melt-quenched amorphous InGaZnO₄ (quench rate 270 K/ps), In atom (bonded to 6 O at 2.15 to 2.33 Å), defect-free, quenched sample 1 / DFT (r2SCAN) (remark: such values missed their lab check, which had only other elements; a learned potential made the glass; the sign means little, as η is near 1) / nuclear quadrupole interaction constant C_Q(¹¹⁵In): 151 MHz / electric-field-gradient (EFG) asymmetry η: 0.97